When GaBNAs in P-6m2 is calculated with r2SCAN+rVV10 (remark: doubtful: the gap is so narrow that the bands may be inverted), the CBM effective mass is 0.10 m_e.

We ran LDA+U on trigonal GeO₈SrV₂ in P3̄ and found that its CBM effective mass is 2.92 m_e.

We ran DFT (PBEsol) on hexagonal ordered RbZnP₀.₅As₀.₅ in P6̄m2 and found that its CBM effective mass is 0.07 m_e.

We ran HLE16 on triclinic NbO₁₀V₃ in P1 and found that its CBM effective mass is 1.12 m_e.